crystal; space group; functional; remark; result
monoclinic CaS3O10; P21/c, monoclinic; r2SCAN; -; r2SCAN band gap without spin-orbit coupling 5.98 eV
C11H11NO5Zn; P21; r2SCAN+rVV10; -; "EFG Vzz (N) -7.05 ×10²¹ V/m²; EFG asymmetry (N) 0.29; unsigned quadrupole coupling constant (QCC) of N 3.48 MHz; highest N NQR frequency 2.87 MHz; EFG Vzz (Zn) 7.03 ×10²¹ V/m²; EFG asymmetry (Zn) 0.60"
monoclinic PtInF6; C2/m, monoclinic; r2SCAN+rVV10; elastically unstable; "elastic constant C44 3.8 GPa; elastic constant C55 85.7 GPa; elastic constant C66 4.2 GPa; elastic constant C15 -38.0 GPa; elastic constant C25 11.0 GPa; elastic constant C35 11.7 GPa"
KTl2RuBr8; P2/m; r2SCAN+rVV10; -; DOS at EF 0.58 per eV per atom